CH2 adsorbed on Ni-terminated δ-Ni2Si(100) (axes b < a < c) was studied in rev-vdW-DF2, where its shortest bond from adsorbate C to surface Si equals 1.85 Å, its shortest bond from adsorbate C to surface Ni equals 1.97 Å and its C-H bond length within the adsorbate equals 1.10 Å. The reaction Hf(NEtMe)4 → Hf(NEtMe)3* + NEtMe* (Hf(NEtMe)4 = tetrakis(ethylmethylamido)hafnium) on bare a-HfO₂ (simulation cell cross-section 1.19 nm²) was studied in optB88-vdW//r2SCAN+rVV10 (remark: r2SCAN+rVV10 missed its lab check on barriers; crowded by its periodic images; one patch of a glass that a learned potential made), where its transition-state energy (relative to the separated reactants) equals -3.22 eV. Within DFT (r2SCAN), an O atom (of a hydroxyl; neighbours Zn at 1.97 Å (which has 4 O), Zn at 2.05 Å (5 O); H at 0.965 Å; 0.96 Å from the defect) at interstitial H (charge -1; as a hydroxyl; nearest metals Zn at 2.3 Å, Zn at 2.5 Å, Ga at 2.6 Å, Zn at 2.6 Å and Ga at 2.7 Å) in amorphous InGaZnO₄ (remark: not checked against measurements; a learned potential made the glass; metals trap two of the electrons, and in HSE06 such forms are almost never as stable as charge +1; without the cell's charged background, about 0.2 eV higher per unit of positive charge; with the core hole its sign may differ) is found to have an initial-state O 1s binding-energy shift (relative to its element's mean in the defect-free film) of -0.27 eV and an initial-state O 1s binding-energy shift (relative to the same atom without the defect) of 0.46 eV. Within DFT (r2SCAN), an Ir_Si center in 4H-SiC (4H, hexagonal Si site, charge state +1) is found to have an on-site force constant of Ir (softest direction) of 23.1 eV/Å², an on-site force constant of Ir (intermediate direction) of 23.1 eV/Å² and an on-site force constant of Ir (stiffest direction) of 23.5 eV/Å². Sn-substitutional Ge in freestanding ML 1T-SnS₂ was studied in dielectric-dependent range-separated hybrid r2SCAN (remark: such values missed their lab check), where its transition level above valence band (-1/-2) equals 3.69 eV, its transition level below conduction band (-1/-2) equals -0.10 eV, its transition level relative to the vacuum level (-1/-2) equals -4.34 eV, its transition level above valence band (+2/0) equals 0.82 eV, its transition level below conduction band (+2/0) equals 2.77 eV and its transition level relative to the vacuum level (+2/0) equals -7.21 eV. Within HSE06 on r2SCAN geometries, Si (Fd-3m) with Tl on 3.12% of the Si sites (1.5×10²¹ cm⁻³) (periodic array of neutral dopants, at the undoped r2SCAN lattice, no spin-orbit coupling) (remark: not checked against measurements) is found to have a spectral weight kept by the unfolded band (at the Fermi surface) of 59 %, a share of the band on Tl (at the Fermi surface) of 14 % and a share of the band on the replaced atom before doping (at the Fermi surface) of 3.1 %. An O atom (bonded to 3 Al at 1.81 to 1.82 Å; 3.7 Å into the amorphous Al2O3 from the electrode's outer plane) in a stack of TaN(001)/a-Al₂O₃/TaN(001) stack with 4.8 extra O atoms per nm² was studied in LAK ΔSCF on r2SCAN geometries (remark: atoms' shifts narrowly missed their lab check; one small model of the interface; the stack has a lower, rebuilt form; the oxide's binding energies are probably too high), where its core-level O 1s binding energy (from the Fermi level, calibrated to one measured line) equals 532.57 eV. gaseous CuH(vtms) (name: hydrido(vinyltrimethylsilane)copper) was studied in binary-encounter-Bethe (BEB) theory on Hartree-Fock orbitals with an ωB97M-V threshold (remark: not checked against measurements; its ionization threshold is unsure; Hartree-Fock's electronic state may differ from DFT's), where its electron-impact ionization rate coefficient (Maxwellian electrons, kT = 2 eV) equals 4.9e-16 m³/s, its electron-impact ionization rate coefficient (Maxwellian electrons, kT = 3 eV) equals 3.4e-15 m³/s, its electron-impact ionization rate coefficient (Maxwellian electrons, kT = 5 eV) equals 2.2e-14 m³/s and its electron-impact ionization rate coefficient (Maxwellian electrons, kT = 10 eV) equals 1.2e-13 m³/s. the intermediate in the aqueous cleavage of the Si-O bond of Si(OSiH3)F2-OSiH3 (a cluster model of SiO2) by water (helped by NH3) (3 further explicit waters, etchant at 1 mol/L, associative path; at this point: adduct) was studied in ωB97M-V/SMD//B3LYP-D4, where its Si-O Wiberg bond order (bond to the leaving group) equals 0.65, its intrinsic atomic orbital charge on the central Si equals 1.94 e and its intrinsic atomic orbital charge on the leaving O equals -1.01 e. Within HSE06 (relaxed in HSE06), the N_O defect in a-In-Ga-O (In/Ga = 1/1) (in place of an O atom that was bonded to two Ga (1.82, 2.01 Å) and two In (2.16, 2.20 Å)) (remark: a learned potential made the glass; not checked against measurements, and a related check on crystals missed; one site in one model; includes a lasting rearrangement of the glass) is found to have an effective correlation energy U of -1.13 eV. the dissociation of BH₂(OH)⁺ into BH₂ and OH⁺ in the gas phase was studied in ωB97M-V//ωB97X-D3(BJ) (remark: not checked against measurements), where its dissociation energy at 0 K equals 8.55 eV. the Sn_W defect 1.5 Å below the W(100) surface was studied in r2SCAN+rVV10 on rescaled rev-vdW-DF2 geometries (remark: the same calculation in rev-vdW-DF2 missed its lab check on pure metals), where its substitution energy (Sn taken from solid α-Sn, W returned to solid W) equals 1.42 eV and its segregation energy (from the like site 4.6 Å deep, negative if this site is favored) equals -0.70 eV.